DFT results

At the r²SCAN level, Y6Ni23 (P3m1) shows a theoretical density of 7.66 g/cm³, an energy above the lowest-energy combination of other phases of 61 meV atom⁻¹, a cohesive energy (E_coh) of 4.80 eV atom⁻¹ and a DOS at EF of 0.78 per eV per atom.
At the r2SCAN+rVV10 level, iron monocarbide (F-43m) shows a theoretical density of 6.05 g/cm³, an energy above the lowest-energy combination of other phases of 626 meV atom⁻¹ and a cohesive energy (E_coh) of 5.69 eV atom⁻¹.
At the r²SCAN level, KGdHfO4 (Pbcm) shows a theoretical density of 6.87 g/cm³, an energy above the lowest-energy combination of other phases of 13 meV atom⁻¹ and a cohesive energy (E_coh) of 6.55 eV atom⁻¹.
At the r²SCAN level, BaCu9Al4 (I4/mcm) shows a theoretical density of 6.50 g/cm³, an energy above the lowest-energy combination of other phases of 38 meV atom⁻¹, a cohesive energy (E_coh) of 3.87 eV atom⁻¹ and a DOS at EF of 0.50 per eV per atom.
At the r²SCAN level, Tb5ZrN6 (C2/m) shows a theoretical density of 9.38 g/cm³, an energy above the lowest-energy combination of other phases of -11 meV atom⁻¹ and a DOS at EF of 0.12 per eV per atom.
At the r²SCAN level, Sn7Nb4O24 (P2/m) shows a theoretical density of 6.11 g/cm³, an energy above the lowest-energy combination of other phases of 51 meV atom⁻¹ and a cohesive energy (E_coh) of 5.56 eV atom⁻¹.
According to HSEsol, LiCd12Zn3HTe15 (R3m) has a theoretical density of 5.68 g/cm³ and an energy above the lowest-energy combination of other phases of 61 meV atom⁻¹.
At the r²SCAN level, TaRe2 (I4/mmm) shows a theoretical density of 19.45 g/cm³, an energy above the lowest-energy combination of other phases of 178 meV atom⁻¹, a cohesive energy (E_coh) of 7.85 eV atom⁻¹ and a DOS at EF of 0.59 per eV per atom.
At the r2SCAN+U level, Ti3V2W(PO4)6 (R3) shows a theoretical density of 3.70 g/cm³ and an energy above the lowest-energy combination of other phases of 27 meV atom⁻¹.
At the r²SCAN level, Y2Mn2B7C (Pmc2_1) shows a theoretical density of 5.43 g/cm³, a cohesive energy (E_coh) of 6.05 eV atom⁻¹ and a DOS at EF of 0.272 per eV per atom.
At the r2SCAN+U level, LaY8Mn7O24 (P-1) shows a theoretical density of 5.63 g/cm³ and an energy above the lowest-energy combination of other phases of 78 meV atom⁻¹.
At the r²SCAN level, Ti2TcNiCuGa (P3m1) shows a theoretical density of 7.85 g/cm³, an energy above the lowest-energy combination of other phases of 44 meV atom⁻¹, a cohesive energy (E_coh) of 4.95 eV atom⁻¹ and a DOS at EF of 0.58 per eV per atom.
According to r2SCAN+rVV10, Lu6PtI10 (P-1) has a theoretical density of 6.90 g/cm³, an energy above the lowest-energy combination of other phases of -4 meV atom⁻¹ and a cohesive energy (E_coh) of 4.20 eV atom⁻¹.
At the r2SCAN+rVV10 level, B4ON3F (Pnma) shows a theoretical density of 2.39 g/cm³, an energy above the lowest-energy combination of other phases of 30 meV atom⁻¹ and a cohesive energy (E_coh) of 6.66 eV atom⁻¹.
According to r²SCAN, KCa3Ni3Ru6P9 (Fmmm) has a theoretical density of 5.33 g/cm³, an energy above the lowest-energy combination of other phases of 27 meV atom⁻¹, a cohesive energy (E_coh) of 4.93 eV atom⁻¹ and a DOS at EF of 0.39 per eV per atom.
According to r²SCAN, Ti6N7 (R-3m) (no spin) has a theoretical density of 5.18 g/cm³, a cohesive energy (E_coh) of 6.42 eV atom⁻¹ and a DOS at EF of 0.402 per eV per atom.
At the r²SCAN level, LiCo6Ge6 (P6/mmm) shows a theoretical density of 8.06 g/cm³, an energy above the lowest-energy combination of other phases of 20 meV atom⁻¹, a cohesive energy (E_coh) of 4.21 eV atom⁻¹ and a DOS at EF of 0.49 per eV per atom. As measured, LiCo6Ge6 (P6/mmm) has a density of 7.67 g/cm³.
At the r²SCAN level, ThHfC2 (R-3m) shows a theoretical density of 11.48 g/cm³, an energy above the lowest-energy combination of other phases of 171 meV atom⁻¹, a cohesive energy (E_coh) of 7.48 eV atom⁻¹ and a DOS at EF of 0.17 per eV per atom.
At the r2SCAN+rVV10 level, Ag3NbS4 (P-43n) shows a theoretical density of 5.21 g/cm³ and a cohesive energy (E_coh) of 4.03 eV atom⁻¹.
At the r2SCAN+rVV10 level, Pt2Cu (P-3m1) shows a theoretical density of 17.91 g/cm³, an energy above the lowest-energy combination of other phases of 33 meV atom⁻¹, a cohesive energy (E_coh) of 5.57 eV atom⁻¹ and a DOS at EF of 0.97 per eV per atom.
At the r²SCAN level, RbSc3Hf2N6 (P-3m1) shows a theoretical density of 7.10 g/cm³, an energy above the lowest-energy combination of other phases of 6 meV atom⁻¹ and a cohesive energy (E_coh) of 6.39 eV atom⁻¹.
At the r2SCAN+rVV10 level, ThCo (Cmcm) shows a theoretical density of 12.02 g/cm³, an energy above the lowest-energy combination of other phases of -56 meV atom⁻¹, a cohesive energy (E_coh) of 5.84 eV atom⁻¹ and a DOS at EF of 0.63 per eV per atom.
At the r2SCAN+rVV10 level, tetraindium triselenide (R-3m) shows a theoretical density of 6.41 g/cm³, an energy above the lowest-energy combination of other phases of 69 meV atom⁻¹, a cohesive energy (E_coh) of 3.16 eV atom⁻¹ and a DOS at EF of 0.45 per eV per atom.
According to r²SCAN, Ba35GdGe16O4 (Pm) has a theoretical density of 5.09 g/cm³, an energy above the lowest-energy combination of other phases of 52 meV atom⁻¹, a cohesive energy (E_coh) of 3.57 eV atom⁻¹ and a DOS at EF of 0.14 per eV per atom.
At the r²SCAN level, PbLu5Y6O18 (Pm) shows a theoretical density of 7.18 g/cm³, an energy above the lowest-energy combination of other phases of 80 meV atom⁻¹ and a cohesive energy (E_coh) of 6.90 eV atom⁻¹.
At the r²SCAN level, Sr3Ag2Ga9 (Immm) shows a theoretical density of 6.30 g/cm³, an energy above the lowest-energy combination of other phases of 41 meV atom⁻¹, a cohesive energy (E_coh) of 3.03 eV atom⁻¹ and a DOS at EF of 0.22 per eV per atom.
According to r2SCAN+rVV10, Ta4AgSe2 (P-4m2) has a theoretical density of 12.12 g/cm³, a cohesive energy (E_coh) of 6.26 eV atom⁻¹ and a DOS at EF of 0.508 per eV per atom.
At the r²SCAN level, SrCa2SbI3 (P4/mmm) shows a theoretical density of 4.08 g/cm³, an energy above the lowest-energy combination of other phases of 33 meV atom⁻¹ and a cohesive energy (E_coh) of 3.43 eV atom⁻¹.
At the r²SCAN level, Ba3Bi2O6 (I4/mmm) shows a theoretical density of 7.23 g/cm³, an energy above the lowest-energy combination of other phases of 42 meV atom⁻¹ and a cohesive energy (E_coh) of 4.70 eV atom⁻¹.
According to r2SCAN+rVV10, Sc3Ge6SbTe12 (P-1) has a theoretical density of 5.79 g/cm³.
At the r²SCAN level, BaCaTiO4 (P2_1/c) shows a theoretical density of 4.28 g/cm³, an energy above the lowest-energy combination of other phases of 68 meV atom⁻¹ and a cohesive energy (E_coh) of 6.16 eV atom⁻¹.
According to r2SCAN+rVV10, CsPa6Te2 (I4/mmm) has a theoretical density of 11.75 g/cm³, an energy above the lowest-energy combination of other phases of 118 meV atom⁻¹, a cohesive energy (E_coh) of 5.64 eV atom⁻¹ and a DOS at EF of 1.44 per eV per atom.